With r2SCAN meta-GGA, we obtain for chalcopyrite ZnSnP2 (space group I-42d) (+2% biaxial strain in the (001) plane, other dimensions held) a 50th-percentile optical transition energy of 4.139 eV, a strain-induced change in total energy of 8.731 meV atom⁻¹ and a mean in-plane normal stress in the tension-positive convention of 3.037 GPa.
With TASK, we obtain for MgTe (magnesium telluride) (space group F4̄3m) (ε_[111] = -4.5%, uniaxial) a 50th-percentile optical transition energy of 7.182 eV.
Calculations on SiI₄ (silicon(IV) iodide) (space group I4̄3m) with HSE06+BSE yield a 50th-percentile optical transition energy of 6.991 eV.
Calculations on LiCu3ZrTe4 (space group P-43m) (+2.4% shear strain between [001] and [110]) with r2SCAN-L yield a 50th-percentile optical transition energy of 3.961 eV.
Calculations on cubic perovskite strontium titanium trioxide (shear strain of +4.5% between the [001] and [110] directions) with GGA-PBEsol yield a 50th-percentile optical transition energy of 5.448 eV, a strain-induced change in total energy of 8.541 meV atom⁻¹ and a tangential stress of 5.141 GPa.
With TASK, we obtain for Pd₂PtHg₂O₈ (space group C2/m) a 50th-percentile optical transition energy of 3.978 eV.
Calculations on Cs₃SF (space group Pm3̄m) (in the Rb₃SF lattice) with DSH (remark: doubtful: the result may have an error that comes from the set-up or the analysis) yield a 50th-percentile optical transition energy of 9.782 eV.
With BEEF-vdW, we obtain for Li₆PO₅Cl (space group F4̄3m) a 50th-percentile optical transition energy of 10.83 eV.
With MS1, we obtain for SrBi₂O₆ (space group P3̄1m) (ε_[112̄0] = +1%, uniaxial) a 50th-percentile optical transition energy of 7.071 eV, a strain-induced change in total energy of 0.488 meV atom⁻¹ and a uniaxial stress σ (positive in tension) of 1.101 GPa.
Calculations on SiH₄ (silicon tetrahydride) (space group C2/c) (P = 4 GPa) with r2SCAN0 (remark: doubtful: the result may owe much to the strain of another method's geometry) yield a 50th-percentile optical transition energy of 10.75 eV.
Calculations on ordered W₀.₇₅Mo₀.₂₅O₃ (space group I4mm) (ε_[100] = -1.2%, uniaxial) with TASK yield a 50th-percentile optical transition energy of 5.595 eV.
With rev-vdW-DF2, we obtain for N (elemental nitrogen) (space group C222₁) a 50th-percentile optical transition energy of 11.02 eV.
Calculations on K₆OSe₂ (space group P3̄m1) (shear strain of +1.5% between the [11̄00] and [0001] directions) with GGA-PBEsol yield a 50th-percentile optical transition energy of 5.378 eV, a strain-induced change in total energy of 0.252 meV atom⁻¹ and a tangential stress of 0.192 GPa.
With WC, we obtain for K2NiF4-type Ba₂ZrO₄ (ε_[001] = +1%, uniaxial) a 50th-percentile optical transition energy of 7.951 eV.
Calculations on La₂S₂Te (space group I4/mmm) with GGA-PBEsol yield a 50th-percentile optical transition energy of 3.824 eV.
Calculations on Lu₂InGa₂N₅ (space group I4mm) with GGA-PBEsol yield a 50th-percentile optical transition energy of 4.829 eV.
Calculations on FrNa₂LiCu₂P₂ (space group C2/m) (P = 3 GPa) with GGA-PBEsol yield a 50th-percentile optical transition energy of 2.736 eV.
With GGA-PBEsol, we obtain for gamma-trisilicon tetranitride ((111) plane strained biaxially by +1.5%) a 50th-percentile optical transition energy of 9.666 eV, a strain-induced change in total energy of 8.972 meV atom⁻¹ and a mean in-plane normal stress in the tension-positive convention of 11.48 GPa.
Calculations on KAlSe₂ (space group I4/mcm) ((001) plane strained biaxially by +1.2%) with r2SCAN meta-GGA yield a 50th-percentile optical transition energy of 6.645 eV, a strain-induced change in total energy of 1.232 meV atom⁻¹ and a mean in-plane normal stress in the tension-positive convention of 0.664 GPa.
With TM, we obtain for HfSn₂PtS₈ (space group P3m1) ((0001) plane strained biaxially by +2.4%) a 50th-percentile optical transition energy of 4.235 eV.
With r2SCAN+rVV10, we obtain for PbS₂O₈ (space group C2/m) a 50th-percentile optical transition energy of 6.436 eV.
With GGA-PBEsol, we obtain for Y₂ZnSnO₆ (space group C2/m) (P = 2.5 GPa) a 50th-percentile optical transition energy of 8.153 eV.
Calculations on Al₂GeS (space group I4̄2d) (P = 6 GPa) with HSE06+BSE yield a 50th-percentile optical transition energy of 4.251 eV.
Calculations on wolframite InTaO4 (space group P2/c) (+2% biaxial strain in the (010) plane) with mBEEF yield a 50th-percentile optical transition energy of 7.855 eV, a strain-induced change in total energy of 8.076 meV atom⁻¹ and a mean in-plane normal stress in the tension-positive convention of 5.673 GPa.